Calculated properties

When TaMg5O3N3 [Cm] (gap: HSE06, wavelength: 1550, thickness: 500) is calculated with r2SCAN+rVV10 with independent particles and HSE06's gap, where absorption reaches 1 per μm (remark: by direct transitions alone, 0.08 eV above the indirect gap), the photon energy at which the absorption coefficient reaches 1 μm⁻¹ is 2.22 eV. We ran r2SCAN with independent particles and HSE06's gap, where absorption reaches 1 per μm on rhombohedral GaF3 (gap: HSE06, wavelength: 589, thickness: 500) (remark: by direct transitions alone, 0.26 eV above the indirect gap) and found that its photon energy at which the absorption coefficient reaches 1 μm⁻¹ is 8.01 eV. When ordered CaMgGe0.5Si0.5 [P4mm] is calculated with r2SCAN with independent particles and G0W0's gap, where absorption reaches 1 per μm (remark: by direct transitions alone, 0.16 eV above the indirect gap), the photon energy at which the absorption coefficient reaches 1 μm⁻¹ is 0.78 eV. We ran r2SCAN with independent particles and G0W0's gap, where absorption reaches 1 per μm on SnHfS3 [Pnma] (gap: G0W0, wavelength: 589, thickness: 500) (remark: 0.47 eV above the gap) and found that its photon energy at which the absorption coefficient reaches 1 μm⁻¹ is 2.69 eV. When NbK3Se4 [Pnma] is calculated with r2SCAN+rVV10 with independent particles and HSE06's gap, where absorption reaches 1 per μm, the photon energy at which the absorption coefficient reaches 1 μm⁻¹ is 2.89 eV. When PdK2Cl4 [P4/mmm] is calculated with r2SCAN+rVV10 with independent particles and HSE06's gap, where absorption reaches 1 per μm (remark: by direct transitions alone, 1.49 eV above the indirect gap), the photon energy at which the absorption coefficient reaches 1 μm⁻¹ is 4.58 eV. When anti-PbCl2-type Cs2Se is calculated with an independent-particle absorption spectrum (r2SCAN+rVV10, shifted to HSE06's gap), the photon energy at which the absorption coefficient reaches 1 μm⁻¹ is 3.28 eV, the independent-particle electronic dielectric constant is 4.04, the Abbe value is 11.4, the spread of the absorption onset energy E_onset between polarisations is 0.18 eV and the calculated absorption onset relative to the band gap is 0.37 eV. When ZnCsAs [P63/mmc] is calculated with r2SCAN+rVV10 with independent particles and HSE06's gap, where absorption reaches 1 per μm, the photon energy at which the absorption coefficient reaches 1 μm⁻¹ is 1.17 eV. When K2SeBr6 [Fm-3m] is calculated with an independent-particle absorption spectrum (r2SCAN, shifted to HSE06's gap) (remark: by direct transitions alone, 0.24 eV above the indirect gap), the photon energy at which the absorption coefficient reaches 1 μm⁻¹ is 2.70 eV. When Na5As2H [I41md] is calculated with r2SCAN with independent particles and r2SCAN's gap, where absorption reaches 1 per μm, the photon energy at which the absorption coefficient reaches 1 μm⁻¹ is 1.07 eV. When LiCuHfSe3 [Cmc21] (gap: HSE06, wavelength: 589, thickness: 500) is calculated with PBE with independent particles and HSE06's gap, where absorption reaches 1 per μm, the photon energy at which the absorption coefficient reaches 1 μm⁻¹ is 1.31 eV. When Hg3GeF6 [P2/m] is calculated with an independent-particle absorption spectrum (r2SCAN, shifted to HSE06's gap) (remark: by direct transitions alone, 0.49 eV above the indirect gap), the photon energy at which the absorption coefficient reaches 1 μm⁻¹ is 1.79 eV. We ran r2SCAN+rVV10 with independent particles and r2SCAN+rVV10's gap, where absorption reaches 1 per μm on RaGe2Br6 [R32] and found that its photon energy at which the absorption coefficient reaches 1 μm⁻¹ is 1.07 eV. We ran r2SCAN with independent particles and HSE06's gap, where absorption reaches 1 per μm on Nb6Ba3Si4O26 [P-62m] (remark: 0.37 eV above the gap) and found that its photon energy at which the absorption coefficient reaches 1 μm⁻¹ is 4.24 eV. We ran r2SCAN+rVV10 with independent particles and HSE06's gap, where absorption reaches 1 per μm on PbBrCl3 [P-1] (gap: HSE06, wavelength: 589, thickness: 500) (remark: by direct transitions alone, 0.44 eV above the indirect gap) and found that its photon energy at which the absorption coefficient reaches 1 μm⁻¹ is 3.60 eV. We ran r2SCAN with independent particles and HSE06's gap, where absorption reaches 1 per μm on InF [Pbcm] (remark: by direct transitions alone, 1.30 eV above the indirect gap) and found that its photon energy at which the absorption coefficient reaches 1 μm⁻¹ is 2.54 eV. We ran r2SCAN+rVV10 with independent particles and HSE06's gap, where absorption reaches 1 per μm on Hg3SiS2F6 [P-3m1] (remark: by direct transitions alone, 0.42 eV above the indirect gap) and found that its photon energy at which the absorption coefficient reaches 1 μm⁻¹ is 4.89 eV. When InOBr [Pmmn] is calculated with r2SCAN+rVV10 with independent particles and HSE06's gap, where absorption reaches 1 per μm (remark: by direct transitions alone, 0.25 eV above the indirect gap), the photon energy at which the absorption coefficient reaches 1 μm⁻¹ is 3.57 eV. We ran r2SCAN with independent particles and r2SCAN's gap, where absorption reaches 1 per μm on InSrAsO [R3m] and found that its photon energy at which the absorption coefficient reaches 1 μm⁻¹ is 1.31 eV. When HgK4As2 [R-3m] is calculated with an independent-particle absorption spectrum (r2SCAN, shifted to HSE06's gap) (remark: by direct transitions alone, 0.68 eV above the indirect gap), the photon energy at which the absorption coefficient reaches 1 μm⁻¹ is 2.05 eV. When LiSbS2 [P21/m] is calculated with r2SCAN+rVV10 with independent particles and HSE06's gap, where absorption reaches 1 per μm, the photon energy at which the absorption coefficient reaches 1 μm⁻¹ is 1.07 eV. When Mg3SbAs [R-3] is calculated with r2SCAN with independent particles and r2SCAN's gap, where absorption reaches 1 per μm, the photon energy at which the absorption coefficient reaches 1 μm⁻¹ is 1.64 eV. When MoTaKO6 [Cmm2] is calculated with r2SCAN with independent particles and G0W0's gap, where absorption reaches 1 per μm (remark: 0.74 eV above the gap), the photon energy at which the absorption coefficient reaches 1 μm⁻¹ is 4.12 eV. When LiSr2ReO6 [R-3] is calculated with r2SCAN with independent particles and HSE06's gap, where absorption reaches 1 per μm, the photon energy at which the absorption coefficient reaches 1 μm⁻¹ is 3.65 eV. We ran an independent-particle absorption spectrum (r2SCAN+D4, shifted to HSE06's gap) on WOCl4 [P4] (remark: by direct transitions alone, 0.17 eV above the indirect gap) and found that its photon energy at which the absorption coefficient reaches 1 μm⁻¹ is 2.96 eV. When NiNa2Te2 [Cmc21] (gap: own, wavelength: 2000, thickness: 500) is calculated with r2SCAN with independent particles and r2SCAN's gap, where absorption reaches 1 per μm (remark: by direct transitions alone, 0.43 eV above the indirect gap), the photon energy at which the absorption coefficient reaches 1 μm⁻¹ is 1.00 eV. We ran r2SCAN+rVV10 with independent particles and HSE06's gap, where absorption reaches 1 per μm on ordered InSe0.75S0.25 [R3m] and found that its photon energy at which the absorption coefficient reaches 1 μm⁻¹ is 1.37 eV. We ran r2SCAN with independent particles and G0W0's gap, where absorption reaches 1 per μm on AsO2 [C2/c] (remark: by direct transitions alone, 0.28 eV above the indirect gap) and found that its photon energy at which the absorption coefficient reaches 1 μm⁻¹ is 4.36 eV. When PCl9Se [P4/nmm] is calculated with an independent-particle absorption spectrum (r2SCAN+D4, shifted to HSE06's gap), the photon energy at which the absorption coefficient reaches 1 μm⁻¹ is 1.61 eV, the independent-particle electronic dielectric constant is 4.28, the static birefringence Δn (IPA) is 0.108, the independent-particle refractive index in the long-wavelength limit is 2.07 and the calculated absorption onset relative to the band gap is 0.08 eV. We ran r2SCAN with independent particles and r2SCAN's gap, where absorption reaches 1 per μm on ZrOSe [P4/nmm] and found that its photon energy at which the absorption coefficient reaches 1 μm⁻¹ is 1.53 eV. When Y4N2Te3 [C2/m] is calculated with r2SCAN with independent particles and r2SCAN's gap, where absorption reaches 1 per μm (remark: by direct transitions alone, 0.46 eV above the indirect gap), the photon energy at which the absorption coefficient reaches 1 μm⁻¹ is 1.30 eV. When Sr2BaGeBr2 [P-3m1] is calculated with r2SCAN+rVV10 with independent particles and HSE06's gap, where absorption reaches 1 per μm (remark: by direct transitions alone, 0.16 eV above the indirect gap), the photon energy at which the absorption coefficient reaches 1 μm⁻¹ is 1.02 eV.